Calculations on the band of the skeletal bend at Zr bonded to three N and two O (mixed with the torsion of CH3 bonded to N; skeletal bend at N bonded to two C and Zr; one mode per cell) at the reacting site after the step Hf-O-H* + Zr(NMe2)4 → Hf-O-Zr(NMe2)3* + HNMe2 (earlier: HfCl4 binds at O-H and loses Cl as HCl, then H2O replaces the grafted group's Cl with OH, releasing HCl (three times)) on alpha-cristobalite SiO2 (101) surface carrying 4.9 × 10¹⁴ single silanols/cm² (1.6 nm² surface cell) with r²SCAN+rVV10 (remark: not checked against measurements; the product may have lower forms; less sure, as it couples to atoms that were held) yield a per-cell infrared absorption intensity for light polarized normal to the surface of 0.4 km/mol.
Calculations on a Zn atom (bonded to 5 O; 3.86 Å from the defect) at an O vacancy holding one H (charge -1; as H on metal; the missing O was bonded to 1 In, 1 Ga and 2 Zn; nearest metals Ga at 1.7 Å, Zn at 1.9 Å, Zn at 1.9 Å, In at 2.6 Å and Ga at 3.2 Å) in amorphous In-Ga-Zn oxide (In:Ga:Zn = 4:2:3) with LAK on r²SCAN geometries (remark: such values missed their lab check; a learned potential made the glass; metals trap two of the electrons, and in HSE06 such forms are almost never as stable as charge +1; the sign means little, as η is near 1) yield a C_Q (e²qQ/h) of ⁶⁷Zn of 8.3 MHz.
With r2SCAN meta-GGA, we obtain for a pair made of a silicon-on-lanthanum substitution and hydrogen in an interstitial position in hexagonal La2O3 (charge -2, C1 symmetry, atom: the defect's Si, with 3 O and 1 La as neighbours) (remark: the structure may be metastable in r2SCAN) an on-site force constant along the stiffest axis (all other atoms fixed) of 25.1 eV/Å², a self-force constant along the middle principal axis with the rest of the lattice frozen of 22.6 eV/Å² and a minimum principal value of the onsite force-constant tensor Φii (all other atoms clamped) of 13.3 eV/Å².
With LAK ΔSCF on r²SCAN geometries, we obtain for the metal atom (of those within 4 Å) whose 1s level changes most at an O vacancy (charge +2) in amorphous In-Ga oxide (In:Ga = 1:5) (remark: not checked against measurements; a learned potential made the glass; without the cell's charged background, about 0.2 eV higher per unit of positive charge; some sites include a lasting rearrangement of the glass) a Ga 2p binding energy minus its mean value in the defect-free film (averaged over 32 Ga sites) of 0.40 eV, a lowest Ga 2p binding energy shift among 32 Ga sites with respect to the Ga average in the defect-free film of -0.78 eV, a Ga 2p chemical shift with respect to the average Ga 2p binding energy in the defect-free film, highest of 32 sites where that atom is gallium of 1.08 eV, a mean Ga 2p core-level binding-energy shift over the 28 sites bonded to 4 O (relative to the Ga mean in the defect-free film) of 0.47 eV and a mean Ga 2p core-level binding-energy shift over the 4 sites bonded to 5 O (relative to the Ga mean in the defect-free film) of -0.11 eV.
Calculations on Nb4/Pt(111) (adsorption only, no surface reaction) with DFT (PBEsol) (remark: the same calculation in r2SCAN+rVV10 missed its lab check) yield a total energy difference, heaped or upright configuration minus flat-lying configuration of 1.27 eV.
With optB86b-vdW on r²SCAN geometries, we obtain for Rh migration by the vacancy mechanism in Ta2N in P-31m (on Ta's site, paired with a vacancy of Ta) (remark: not checked against measurements) a solute–vacancy binding enthalpy at 0 K (positive when the pair is bound) of 0.42 eV.
With r2SCAN meta-GGA, we obtain for a Ga atom (neighbours O at 1.87, 1.93, 1.98 and 2.10 Å; H at 1.54 Å; nearest metal Ga at 2.89 Å; 1.54 Å from the defect) at an O vacancy holding one H (charge -1; as H on metal; the missing O was bonded to 3 Ga; nearest metals Ga at 1.6 Å, Ga at 1.7 Å, Ga at 2.2 Å, Ga at 3.2 Å and Ga at 3.3 Å) in amorphous Ga-Zn mixed oxide with a molar Ga-to-Zn ratio of 5:1 (remark: not checked against measurements; a learned potential made the glass; metals trap two of the electrons; without the cell's charged background, about 0.2 eV higher per unit of positive charge; with the core hole its sign may differ) an initial-state Ga 1s binding energy relative to the average for gallium in the defect-free film of 0.09 eV and an initial-state contribution to the Ga 1s binding energy shift, referenced to the same atom with no defect present of -0.30 eV.
Calculations on a pair made of a silicon-on-boron substitution and a boron-site vacancy in c-BN (charge -1, spin 1/2, about Cs symmetry, nucleus: B with 4 N at 1.52 to 1.58 Å, 1.52 Å from the atom with the most spin, mean of 2 alike) with HSE06 hybrid DFT (remark: in a test radical the isotropic part was over 25% off the all-electron value) yield a principal ¹¹B hyperfine coupling constant of smallest magnitude of -14.4 MHz, an intermediate-magnitude principal value of A(¹¹B) of -23.3 MHz, a principal ¹¹B hyperfine coupling constant with the largest absolute value of -24.1 MHz and a core polarisation term of the ¹¹B isotropic HFCC of 2.22 MHz.